{"formula": "RhTi2La", "sg": "Cmcm", "xc": "r2SCAN", "remark": "the magnetic order is undecided", "total magnetic moment per atom [Bohr magnetons per atom]": 0.0}
{"formula": "BaP3", "sg": "C2/m", "xc": "r2SCAN+rVV10", "total magnetic moment per atom [Bohr magnetons per atom]": 0.0}